We ran r2SCAN+rVV10 on a freestanding anatase-phase (I41/amd) TiO2 nanosheet with (101) faces and 6 cation layers (2×1 lateral cell (39 Å²), no adsorbates, 2 substitutional Sm at Ti sites and 1 V_O, dopants in the subsurface cation layer) (remark: not checked against measurements) and found that its ECN_av(Sm) is 5.6, its mean distance from Sm to its bonded neighbours is 2.316 Å, its mean Sm Bader charge is 2.18 e, its Sm–Sm nearest-neighbour separation is 3.61 Å, its minimum Sm–oxygen vacancy separation is 0.64 Å and its mean Δ(bond vector) far from dopants is 0.04 Å.
We ran harmonic transition-state theory on optB88-vdW//rev-vdW-DF2 on the elementary step CH3CHCHC* + * → CH3CCHC* + H* on Ir(100) (remark: the same calculation in rev-vdW-DF2 missed its lab check on barriers) and found that its base-10 logarithm of the forward reaction rate constant in s⁻¹ at 200 °C is 6.9, its base-10 logarithm of the forward reaction rate constant in s⁻¹ at 300 °C is 8.0, its base-10 logarithm of the forward reaction rate constant in s⁻¹ at 400 °C is 8.7 and its log10 of the site-normalized backward rate constant in s⁻¹ at unit coverages, 300 °C is 5.7.
When Fe on Ga's site next to Mg on Ga's site in beta-Ga2O3 [C2/m] (charge 0, spin 2, on the Ga site with 6 O at a mean 2.00 Å and the Ga site with 6 O at a mean 2.00 Å, about C1 symmetry) is calculated with r2SCAN on HSE06 geometries, the net unpaired spin on all iron atoms combined is 3.43 electrons, the net unpaired spin on all gallium atoms combined is 0.04 electrons, the net unpaired spin on all magnesium atoms combined is 0.00 electrons and the net unpaired spin on all oxygen atoms combined is 0.52 electrons.
When a carbon atom occupying a sulfur lattice site in 2H-tungsten disulphide (2H polytype, at the measured lattice, charge -1, C3v symmetry, local vibrational mode: the highest of 2, 2-fold degenerate) is calculated with PBEsol, the harmonic wavenumber ν̃ is 630 cm-1.
When La on Al's site in alpha-Al2O3 [R-3c] is calculated with DD-RSH-CAM (remark: this charge state isn't settled), the d_min(La–O), q = +4 is 2.17 Å and the La dopant offset from the lattice site at q = +4 is 0.66 Å.
We ran r2SCAN on HSE06 geometries on Ca on Ga's site next to In on Ga's site in wurtzite GaN [P63mc] (charge +1, spin 1, about Cs symmetry, nucleus: Ga with 4 N at 1.91 to 1.99 Å, 1.99 Å from the atom with the most spin, mean of 2 alike) and found that its ⁶⁹Ga quadrupole coupling constant is 20.6 MHz and its integrated spin magnetization in the atom's Voronoi volume is -0.005 electrons.
We ran binary-encounter-Bethe (BEB) theory on G0W0 levels//ωB97X-D3(BJ) on gaseous TeCl2 (name: tellurium dichloride) (remark: this method missed its lab check) and found that its maximum total electron-impact ionization cross section is 12.2 Å².
We ran r2SCAN with a full core hole on an O atom (of a hydroxyl; neighbours Ga at 1.93 Å (which has 4 O), Zn at 2.07 Å (4 O), Zn at 2.31 Å (5 O); H at 0.969 Å; 0.97 Å from the defect) at interstitial H (charge +1; as a hydroxyl; nearest metals Ga at 2.5 Å, Zn at 2.6 Å, Zn at 2.9 Å, Zn at 2.9 Å and Zn at 3.0 Å) in a-GaZnO (Ga:Zn = 1:5) (1 eV broadening applied, energy calibrant: measured ZnO peak) (remark: not checked against measurements; a learned potential made the glass) and found that its σ_peak (O K-edge absorption, 1st of 2 peaks) is 1.38 Mb and its O K-edge XANES peak height (absolute cross section, 2nd of 2 peaks) is 0.82 Mb.
We ran r²SCAN on a carbon–carbon defect pair (C_{Ge}–C_{Ge}) in diamond-cubic germanium (spin magnetic moments of 0 and 1 μB in charge states -2 and -3, respectively, metastable in charge state -2) (remark: the pair isn't bound at some charges; this method missed its lab check) and found that its (2−/3−) defect level above the top of the valence band is 0.45 eV and its (2−/3−) defect level below the bottom of the conduction band is 0.00 eV.
We ran r2SCAN+rVV10 on the etch step CHF3(g) → CHF2 (on 1 O and 1 Ti) + F (on 1 Ti) (CHF3 breaking its C-F bond) on TiO2 termination of the clean tetragonal SrTiO3(001) surface (in-plane supercell area: 1.21 nm2) (remark: not checked against measurements) and found that its activation energy from the adsorbed state is 1.38 eV, its transition state energy with respect to the separated reactants is 0.74 eV, its reverse reaction barrier is 3.11 eV and its maximum energy climb along the reaction path, from any state to a later one is 1.38 eV.
When an ordered monolayer of the phosphonic acid C7H9O3P (R-PO(OH)2 → RPO3H* + ½ H2, R = benzyl) on adsorbate-free Pt(111) surface (2-molecule cell, 4.28 molecules/nm²) is calculated with rev-vdW-DF2 (remark: this kind of calculation missed its lab check), the SAM thickness (uncoated surface's top atom to molecules' top atom, H atoms excluded) is 7.6 Å.
We ran RPBE on interstitial H at the coincidence interface of C54 TiSi2(001) with Si-terminated 3C-SiC(111) (1 solute atom/0.59 nm², supercell matching 3:7 surface cells, rotation θ = 10.7°, ε(SiC) = 1.6%, 1%, with a < b < c) (remark: the same calculation in r2SCAN missed its lab check; an idealized interface, with no sites tried inside the SiC) and found that its Rice-Wang embrittlement energy per solute atom, signed negative for embrittlers and positive for cohesion enhancers, solute ending up on the TiSi2 fracture surface is -0.60 eV.